Simulation summary

According to r²SCAN molecular dynamics, the recoil ejection of N from the surface of bare cubic TaN(100) (kick along the outward normal to the N atom, which has 5 N-Ta bonds to the surface and is outermost, 0.77 nm² cell at 0 K, one trajectory after a recoil of 7.99 eV) has a peak magnitude of the restoring force acting on the N recoil of 4.73 eV/Å, a N rise at F_max of 1.60 Å, a polar ejection angle θ as the N clears the surface of 13 deg, a parallel kinetic energy E∥ of N on clearing the surface of 0.02 eV, a kinetic energy of the substrate when N clears the surface of 0.24 eV and a maximum substrate atom displacement at the moment of N escape of 0.12 Å.
According to rev-vdW-DF2//r²SCAN+rVV10, the reaction H(g) → H(surface) on initially clean TiN(100) after adsorption of 1.4 H atoms per nm² (0.71 nm² supercell) (remark: not checked against measurements) has a cumulative average reaction energy up to this coverage, starting from zero of -2.17 eV.
At the r²SCAN + T-matrix and Boltzmann transport level, interstitial Al in C (Fd-3m) (charge -1, no free-carrier scattering, 1e20 defects/cm³, 300 K, relaxation-time approximation) (remark: this method missed its lab check on dopants that give free carriers) shows a ν at 50% cumulative κL of 4.4 THz and a phonon MFP Λ at κ_cum/κL = 50% of 2100 nm.
At the r²SCAN+rVV10 level, antipolar orthorhombic (Pbca) Hf0.5Zr0.5O2 with Be on 6.25% of the cation sites and compensating vacancies on 3.12% of the O sites (stress-free, one quasi-random Hf15Zr15Be2O62 cell) (remark: not checked against measurements) shows a total energy relative to the ferroelectric orthorhombic phase (Pca21) of 2.5 meV per formula unit.
According to ωB97M-V//ωB97X-D3(BJ), gaseous IrO2(OH)2⁺ (cation of: dihydroxodioxoiridium) has a ground-state spin multiplicity (2S + 1) of 1.
At the optB88-vdW//r²SCAN+rVV10 level, the reaction C3H9OSi* + H* → C3H10OSi at a full inhibitor layer of chlorotrimethylsilane (bound by SiMe3Cl + H* → SiC3H9* + HCl; 2.7 per nm²) on amorphous Al2O3 with 7.2 OH per nm² (1.11 nm² cell) (remark: r2SCAN+rVV10 missed its lab check on layers' densities and losses; one patch of a glass that a learned potential made; the slab has a lower form) shows an Ea of 0.39 eV, a ΔE_rxn to the adsorbed products of 0.24 eV, a ΔEr (gaseous product desorbed) of 1.38 eV and a desorption energy of the gaseous by-product of 1.14 eV.
According to PBEsol on HSE06 geometries, the P_Si-C_N complex in beta-silicon nitride (charge +1, spin 1/2, on the N site with 3 Si at a mean 1.73 Å, about Cs symmetry, nucleus: Si with 4 N at 1.73 to 1.75 Å, 3.4 Å from the atom with the most spin, mean of 2 alike) has an integrated spin magnetization in the atom's Voronoi volume of 0.001 electrons.
According to r²SCAN+rVV10, TiCl4 on the bare IrO2(110) surface (molecularly adsorbed at 0.83 per nm²) (remark: partly dissociated, with a bond stretched by over 18%; the thin slab distorts; at best metastable, as a reacted form is lower in r2SCAN+rVV10) has a closest bonding distance of adsorbate Ti to surface Ir of 2.50 Å, a closest bonding distance of adsorbate Cl to surface Ir of 2.37 Å and a maximum adsorption-induced Ti–Cl bond length change of 0.446 Å.
According to r2SCAN, Rh_i in silicon (most favourable atomic arrangement for each defect charge) has a relaxation volume ΔV_rel of the 0 charge state of 3.5 Å3, a (dE_f/dε_∥)_min over orientations, (001) biaxial strain, tension positive, q = 0 of -44 meV/%, a maximum dE_f/dε over defect orientations for biaxial tensile strain in the (001) plane, charge state 0 of 9 meV/%, a strain derivative of the defect formation energy for uniaxial stress along [110] (tensile strain positive), charge state 0, minimum over defect orientations of -21 meV/% and a maximum ∂E_form/∂ε over orientations, uniaxial tension along [110] with lateral relaxation, charge state 0 of 12 meV/%.
According to PBE0-D3(BJ)//ωB97X-D3(BJ), the gas-phase ion-pair formation e⁻ + WF5(OEt) → WF4(OEt)⁺ + F⁻ + e⁻ (remark: not checked against measurements) has a minimum energy thermochemically required for the reaction at 0 K of 9.37 eV.
At the PBEsol level, wurtzite AlN co-doped with Zn (16.7% of cation sites) and Si (16.7% of cation sites) ((0001) thin film under +3% biaxial strain, one quasirandom Al32Zn8Si8N48 supercell, monodomain state) (remark: not checked against measurements) shows an elastic tensor component C11 of 308 GPa, an elastic tensor component C12 of 91 GPa, an elastic tensor component C13 of 100 GPa, an elastic tensor component C33 of 285 GPa and an elastic tensor component C44 of 108 GPa.
At the r2SCAN level, an O atom (bonded to 1 In and 2 Ga; 3.86 Å from the defect) at an O vacancy holding two H (charge +2; as one H on metal and a hydroxyl; the missing O was bonded to 2 In, 1 Ga and 1 Zn; nearest metals Ga at 1.9 Å, In at 2.2 Å, In at 2.6 Å, Zn at 2.6 Å and Zn at 3.5 Å) in reduced-density amorphous InGaZnO4 (ρ = 4.75 g cm⁻³) (remark: such values missed their lab check; a learned potential made the glass) shows a ¹⁷O quadrupolar coupling constant C_Q of 2.99 MHz and an electric field gradient asymmetry parameter of 0.89.
At the RPBE level, the asymmetric 48.6° grain boundary (2 -5 0)/(-14 -1 8) (Σ87) in CsCl-type RuAl (remark: not checked against measurements) shows a grain-boundary energy γGB of 1.66 J/m².
According to CCSD(T)//ωB97X-D3(BJ), the reaction ZrH2Cl(g) + e⁻ → ZrH2⁺(g) + Cl(g) + 2e⁻ (remark: not checked against measurements; a structure keeps a stray imaginary mode) has a minimum energy thermochemically required for the reaction at 0 K of 12.37 eV.
According to ωB97M-V//ωB97X-D3(BJ), the post-abstraction complex for TiCl4 + H → TiCl3 + HCl (gas phase) (2S+1 = 2) (remark: not checked against measurements) has an enthalpy relative to the separated reactants at 298 K of -120.2 kJ/mol.
At the CCSD(T)//ωB97X-D3(BJ) level, the gas-phase dissociative ionization e⁻ + BMeBr2 → BBr2 + CH3⁺ + 2 e⁻ (remark: not checked against measurements) shows a minimum energy thermochemically required for the reaction at 0 K of 14.24 eV.